Compound  System  Method  Remark  Segregation energy from the ninth atomic layer to the top atomic layer (a covered site) (negative if favourable) [eV]
H-terminated GaP(001)-(2×2)  neutral Bi atom on P's site, one H adsorbed on each dimer, 1.18 nm² slab cell  RPBE//r²SCAN+rVV10  r2SCAN+rVV10 missed its lab check; includes a rearrangement of the surface  -0.51